Simulation summary

Ag$_{12}$SnSb$_3$ (silver tin antimonide) (space group Fmm2, orthorhombic) by GAM (remark: doubtful: it includes the strain energy of another functional's geometry) => Ag$_3$Sn–Ag$_3$Sb mixing energy (Pmmn endmembers as reference) -0.076 meV atom⁻¹
Ag$_{12}$Sn$_3$Sb (silver tin antimonide) (space group Fmm2, orthorhombic) by GAM (remark: doubtful: it includes the strain energy of another functional's geometry) => Ag$_3$Sn–Ag$_3$Sb mixing energy (Pmmn endmembers as reference) -0.837 meV atom⁻¹